Calculated properties

Cd3Mg3Te5S (P31m) | PBE | hole effective mass (harmonic mean over directions) 0.294 m_e | ΔH_mix relative to MgCdS2 (P3m1) and MgCdTe2 (P3m1) 1.847 meV atom⁻¹
InScGe2O7 (C2) | PBE | hole effective mass (harmonic mean over directions) 1.566 m_e | Voigt–Reuss–Hill shear modulus 50.12 GPa | polycrystalline Young's modulus (Hill) 133.7 GPa | Poisson's ratio (Voigt–Reuss–Hill average) 0.334 | isotropic aggregate V_P 6.486 km/s | shear sound speed (polycrystalline) 3.238 km/s
SiS2 (P21/c), freestanding sheet, 1-layer | PBE+D3(BJ) | hole effective mass (harmonic mean over directions) 1.436 m_e
Ge2SSe (Pm), freestanding sheet, 2-layer stack | LDA | hole effective mass (harmonic mean over directions) 0.315 m_e
Al2In3As4Sb (Cm) | optB88-vdW (remark: doubtful: the gap is so narrow that the bands may be inverted) | hole effective mass (harmonic mean over directions) 0.062 m_e
PtRbCsI6 (F-43m) | PBE (remark: doubtful: the gap is so narrow that the bands may be inverted) | hole effective mass (harmonic mean over directions) 0.757 m_e
Hf2SnS6 (C2/m) | LDA | hole effective mass (harmonic mean over directions) 0.898 m_e
MgSiO3 (C2/m) | PBE (remark: doubtful) | hole effective mass (harmonic mean over directions) 5.958 m_e
Sn4MgSe3Te2 (Cm) | PBE (remark: doubtful: the gap is so narrow that the bands may be inverted) | hole effective mass (harmonic mean over directions) 0.107 m_e
PtSnSSe3 (Pm), freestanding sheet, 1-layer | PBE+D3(BJ) | hole effective mass (harmonic mean over directions) 0.397 m_e
GaAlLi2O4 (C2221) | r2SCAN | hole effective mass (harmonic mean over directions) 2.737 m_e
ScHO2 (Cmc21), freestanding sheet, 2-layer stack | vdW-DF-cx | hole effective mass (harmonic mean over directions) 0.754 m_e